First-principles data

Task: estimate the r²SCAN+SOC result for a neutral vacancy on the copper sublattice (12-fold site) in Ag<sub>2</sub>Cu (P-3m1) (36-atom simulation cell).
Answer: density of states within about 0.4 eV of the Fermi energy 0.272 states/eV per atom

Q: What does r2SCAN give for Cr<sub>12</sub>GaSn<sub>2</sub> (I4/m)?
A: The density of states within about 0.4 eV of the Fermi energy is 0.619 states/eV per atom and the alloy formation enthalpy from the I4/m parent compounds Cr<sub>4</sub>Sn and Cr<sub>4</sub>Ga is 1.472 meV/atom.

Task: estimate the r2SCAN result for a germanium-for-aluminum substitution (next to 10 Al and 2 Ni) in nickel trialuminide (NiAl<sub>3</sub>) (Pmmm) (substitution level 1/24).
Answer: density of states within about 0.4 eV of the Fermi energy 0.363 states/eV per atom

Q: What does HSE06 give for an yttrium-for-zirconium substitution (site 1 of 2) in Hf<sub>4</sub>Zr<sub>3</sub>Ti (Pmn2<sub>1</sub>) (substitution level 1/12)?
A: The density of states within about 0.4 eV of the Fermi energy is 0.644 states/eV per atom.

Task: estimate the PBEsol result for a tin-for-indium substitution in Ti<sub>2</sub>InN (P6<sub>3</sub>/mmc) (substitution level 1/8).
Answer: density of states within about 0.4 eV of the Fermi energy 0.533 states/eV per atom

Task: estimate the WC result for Si<sub>6</sub>CSn<sub>4</sub>Ge (P1).
Answer: density of states within about 0.4 eV of the Fermi energy 0.097 states/eV per atom

Q: What does WC give for a neutral vacancy on the platinum sublattice (next to 5 Cu, 1 Ni and 6 Pt) in Pt<sub>3</sub>NiCu<sub>4</sub> (Amm2) (32-atom simulation cell)?
A: The density of states within about 0.4 eV of the Fermi energy is 0.961 states/eV per atom, the spin polarisation of the electronic states near the Fermi level is -11.76 %, the total magnetization of the cell is 1.438 Bohr magnetons and the maximum atom-resolved spin moment is 0.389 Bohr magnetons.

Task: estimate the HSE06 result for SnSeTe (Pnma).
Answer: density of states within about 0.4 eV of the Fermi energy 0.089 states/eV per atom

Q: What does vdW-DF-cx give for niobium monosulfide (NbS) (P3m1)?
A: The density of states within about 0.4 eV of the Fermi energy is 0.591 states/eV per atom.

Q: What does mBEEF give for a molybdenum-for-scandium substitution in ScZrS (P4/nmm) (substitution level 1/8)?
A: The density of states within about 0.4 eV of the Fermi energy is 0.756 states/eV per atom.

Task: estimate the HISS result for HfZrMoSi<sub>2</sub> (Cmmm).
Answer: density of states within about 0.4 eV of the Fermi energy 0.247 states/eV per atom and alloy formation enthalpy from the P4/mbm parent compounds Hf<sub>2</sub>MoSi<sub>2</sub> and Zr<sub>2</sub>MoSi<sub>2</sub> -0.465 meV/atom

Q: What does optB88-vdW give for an antimony-for-tantalum substitution (next to 3 S and 3 Se) in Ta<sub>2</sub>Mo<sub>2</sub>S<sub>5</sub>Se<sub>3</sub> (P3m1) (substitution level 1/6)?
A: The density of states within about 0.4 eV of the Fermi energy is 0.331 states/eV per atom.

Task: estimate the LDA+SOC result for UWC<sub>2</sub> (Pnma).
Answer: density of states within about 0.4 eV of the Fermi energy 0.968 states/eV per atom

Task: estimate the r2SCAN result for a hafnium-for-scandium substitution (11-fold site) in Sc<sub>6</sub>RuTe<sub>2</sub> (P31m) (substitution level 1/18).
Answer: density of states within about 0.4 eV of the Fermi energy 0.841 states/eV per atom

Q: What does PBEsol give for an arsenic-for-silicon substitution (8-fold site) in LaRh<sub>6</sub>Si<sub>4</sub> (P-6m2) (substitution level 1/12)?
A: The density of states within about 0.4 eV of the Fermi energy is 0.368 states/eV per atom.

Q: What does rVV10 give for a phosphorus-for-selenium substitution (site 4 of 4) in VMo<sub>2</sub>NbSe<sub>8</sub> (P-6m2) (substitution level 1/24) (remark: doubtful)?
A: The density of states within about 0.4 eV of the Fermi energy is 0.358 states/eV per atom, the spin polarisation of the electronic states near the Fermi level is -12.19 % and the total magnetization of the cell is 2.794 Bohr magnetons.